Simulation summary

PBEsol run on ordered Hf₀.₂₅Ti₀.₇₅O₂ (Cm), +3.6% [001]/[010] shear strain finished: strain energy Es = 2.374 meV atom⁻¹, shear stress component = 1.701 GPa
PET-OMat-S (machine-learned potential) run on Eu1 Pd2 Sn2 (P4/nmm), biaxially strained by +0.75% in the (100) plane finished: strain energy Es = 0.726 meV atom⁻¹, average in-plane stress (tensile positive) = 0.628 GPa
rigid-ion Morse (force field) run on O6 Sn1 Sr2 Ti1 (P4/mmm), +2.25% [110]/[001] shear strain finished: strain energy Es = 2.098 meV atom⁻¹, shear stress component = 2.342 GPa
r2SCAN run on Hg2STe (P-4m2), +1% biaxial strain in the (001) plane, other dimensions held finished: strain energy Es = 1.888 meV atom⁻¹, average in-plane stress (tensile positive) = 0.968 GPa
MACE-MPA-0 (machine-learned potential) run on MgCd2PAs (P3m1), +3.6% uniaxial strain along [11-20], other dimensions held finished: strain energy Es = 6.522 meV atom⁻¹, tension-positive uniaxial stress = 2.474 GPa
Stillinger-Weber (force field) run on Se1 Te2 Zn3 (Cmc2₁), biaxially strained by +1.5% in the (001) plane finished: strain energy Es = 4.306 meV atom⁻¹, average in-plane stress (tensile positive) = 1.710 GPa
GFN1-xTB (tight binding) run on nevskite (bismuth monoselenide), -2.4% biaxial (0001) strain at constant perpendicular cell length finished: strain energy Es = 15.81 meV atom⁻¹, average in-plane stress (tensile positive) = -4.250 GPa
LDA run on Cl1 In1 P1 Ta1, 2D form, biaxial strain ε∥ = -1.5% finished: strain energy Es = 6.248 meV atom⁻¹, avg. in-plane σ2D (tension > 0) = -2.748 N/m
GFN1-xTB (tight binding) run on Co3 Ni1 Si8 (I4/mmm), biaxially strained by +1.5% in the (001) plane finished: strain energy Es = 2.864 meV atom⁻¹, average in-plane stress (tensile positive) = 2.133 GPa
MACE-MPA-0+D3(BJ) (machine-learned potential) run on HfZrTiSiO8 (P2), +2% biaxial strain in the (100) plane finished: strain energy Es = 6.866 meV atom⁻¹, average in-plane stress (tensile positive) = 4.566 GPa
BLYP run on AgInAsCl (P3m1), +2% biaxial strain in the (0001) plane, other dimensions held finished: strain energy Es = 4.792 meV atom⁻¹, average in-plane stress (tensile positive) = 1.298 GPa
PET-OMAD-S (machine-learned potential) run on Co12 Nb1 Ta2 W1 (I4/mmm), biaxially strained by +0.8% in the (001) plane finished: strain energy Es = 1.725 meV atom⁻¹, average in-plane stress (tensile positive) = 3.037 GPa
PET-OMat-S+D3(BJ) (machine-learned potential) run on S2 Se2 Ti1 Zr1, 2D form, uniaxially strained in-plane by +0.5%, normal to a shortest lattice vector finished: strain energy Es = 0.199 meV atom⁻¹, σ2D (uniaxial, tensile positive) = 0.341 N/m
PET-OMat-S (machine-learned potential) run on Li2 Mg1 Mn3 O8 (R3̄m), [0001] axis strained uniaxially by -1.2% finished: strain energy Es = 0.768 meV atom⁻¹, tension-positive uniaxial stress = -1.990 GPa
r2SCAN run on Al2 N1 P1 (R3m), [11̄00] axis strained uniaxially by +1.6% finished: strain energy Es = 2.016 meV atom⁻¹, tension-positive uniaxial stress = 2.708 GPa
CHGNet 0.3.0 (machine-learned potential) run on BaSrTi2O6 (Fm-3m), -3% uniaxial strain along [001], other dimensions held finished: strain energy Es = 10.68 meV atom⁻¹, tension-positive uniaxial stress = -9.428 GPa